{"compound": "bilayer of GaSe-type GaInTe2 (Te-In-Ga-Te from the bottom) on GaSe-type GaInTe2 (Te-Ga-In-Te from the bottom) in AbbA BccB stacking", "system": "site letters run upward through the stack, cations lowercase and anions uppercase", "method": "rev-vdW-DF2 with spin-orbit coupling", "remark": "not checked against measurements", "change in average atomic-site electrostatic potential from the bottom layer to the top layer [mV]": -36.9}
{"compound": "a parallel bilayer of GaS in AbbA BccB stacking", "system": "under a vertical pressure of 8 GPa, sites lettered from the bottom, anions in capitals", "method": "rev-vdW-DF2 with spin-orbit coupling", "remark": "not checked against measurements", "change in average atomic-site electrostatic potential from the bottom layer to the top layer [mV]": -42.9}
{"compound": "bilayer In2S3 in the α-In2Se3 structure with oppositely polarized layers (octahedral sides inward, AbBcA BaCcB stacking)", "system": "layers pressed together at 2 GPa, registry given from bottom to top, anions as capital letters", "method": "rev-vdW-DF2 with spin-orbit coupling", "remark": "not checked against measurements; a layer's own planes slip at some shifts, so it may keep its form only by symmetry", "change in average atomic-site electrostatic potential from the bottom layer to the top layer [mV]": 20.0}
{"compound": "bilayer Al2Te3 in the α-In2Se3 structure with oppositely polarized layers (octahedral sides inward, AbBcA BaCcB stacking)", "system": "site letters run upward through the stack, cations lowercase and anions uppercase", "method": "rev-vdW-DF2 with spin-orbit coupling", "remark": "not checked against measurements", "change in average atomic-site electrostatic potential from the bottom layer to the top layer [mV]": 54.8}